Computed values

Calculations on the aqueous oxidation of the Si-H bond of SiH(SiH3)2-H (a cluster model of silicon) by H2O2 (6 further explicit waters, etchant at 1 mol/L, an alternative to the lowest path found, one-step oxidation) with ωB97M-V/SMD//B3LYP-D4 (remark: this method missed its lab check) yield a Gibbs energy of activation at 25 °C taken as the largest increase from the reactants or any preceding minimum of 145.6 kJ/mol. With ωB97M-V/C-PCM//B3LYP-D4, we obtain for Hf–O bond cleavage by HF in the hafnium silicate cluster model Hf(OH)3-OSi(OH)3 in aqueous solution (extra explicit waters: 3, etchant: 1 M, path: new group binds to the metal first) (remark: this method missed its lab check; the metal has fewer neighbors than in many solids, so may react far more easily than its film; the metal may hold too few waters; ωB97M-V's barriers on metals are below measured ones; forms with a further bridge, which can be much lower, were left out) a Gibbs energy of activation at 25 °C taken as the largest increase from the reactants or any preceding minimum of 53.4 kJ/mol and a log₁₀(k_TST/s⁻¹) per bond (25 °C, [etchant] = 1 M) of 3.4. Calculations on the aqueous cleavage of the Si-O bond of SiF3-OSiH3 (a cluster model of SiO2) by H3PO4 (6 further explicit waters, etchant at 1 mol/L, associative path) with PBE0-D3(BJ)/SMD//B3LYP-D4 (remark: this method missed its lab check) yield a Gibbs energy of activation at 25 °C taken as the largest increase from the reactants or any preceding minimum of 48.0 kJ/mol and a log₁₀(k_TST/s⁻¹) per bond (25 °C, [etchant] = 1 M) of 4.4. Calculations on the aqueous cleavage of the Si-Si bond of SiF-Si at a corner of a ten-atom cage cut from silicon and capped with H, as on a (111) face (a cluster model of silicon) by water (helped by H3PO4) (with 3 extra explicit water molecules and 1 M etchant, via an associative route) with PBE0-D3(BJ)/SMD//B3LYP-D4 (remark: this method missed its lab check) yield a Gibbs energy of activation at 25 °C taken as the largest increase from the reactants or any preceding minimum of 106.1 kJ/mol and a log₁₀(k_TST/s⁻¹) per bond (25 °C, [etchant] = 1 M) of -5.8. Calculations on aqueous HF etching of the Si–Si bond in SiH(NH2)2-SiH3, a cluster model of Si-rich nitride (with 3 extra explicit water molecules and 1 M etchant, via an associative route) with LC-ωPBE-D3(BJ)/SMD//B3LYP-D4 (remark: this method missed its lab check; probably overstates the barrier, as another protonated group would leave first) yield a Gibbs energy of activation at 25 °C taken as the largest increase from the reactants or any preceding minimum of 61.3 kJ/mol and a log₁₀(k_TST/s⁻¹) per bond (25 °C, [etchant] = 1 M) of 2.1. With ωB97M-V/SMD//B3LYP-D4, we obtain for the reaction in which H2O2 in water oxidizes the gallium–phosphorus bond of the GaP model cluster Ga(OH)2(H2O)-PH2 (2 additional explicit water molecules, 1 M etchant, stepwise oxidation) (remark: this method missed its lab check; probably too high, as this functional overestimates saddles with a long O-O bond; the metal has fewer neighbors than in many solids, so may react far more easily than its film; the metal may hold too few waters; ωB97M-V's barriers on metals are below measured ones) a Gibbs energy of activation at 25 °C taken as the largest increase from the reactants or any preceding minimum of 94.4 kJ/mol and a log₁₀(k_TST/s⁻¹) per bond (25 °C, [etchant] = 1 M) of -3.7. Calculations on the aqueous cleavage of the Sn-N bond of SnF3-NHSn(OH)3 (a cluster model of the oxidised surface of a nitride of Sn) by HF (3 further explicit waters, etchant at 1 mol/L, a path on which the metal first binds the new group) with LC-ωPBE-D3(BJ)/SMD//B3LYP-D4 (remark: this method missed its lab check; rough, as its top isn't a saddle; the metal has fewer neighbors than in many solids, so may react far more easily than its film; the metal may hold too few waters; ωB97M-V's barriers on metals are below measured ones; forms with a further bridge, which can be much lower, were left out) yield a Gibbs energy of activation at 25 °C taken as the largest increase from the reactants or any preceding minimum of 101.2 kJ/mol and a log₁₀(k_TST/s⁻¹) per bond (25 °C, [etchant] = 1 M) of -4.9. With ωB97M-V/C-PCM//B3LYP-D4, we obtain for the SiH3-SiH3/HF2⁻ etch reaction (silicon cluster model, Si-Si bond breaking, aqueous) (with 2 extra explicit water molecules and 1 M etchant, via an associative route) (remark: this method missed its lab check) a Gibbs energy of activation at 25 °C taken as the largest increase from the reactants or any preceding minimum of 94.3 kJ/mol and a log₁₀(k_TST/s⁻¹) per bond (25 °C, [etchant] = 1 M) of -3.7.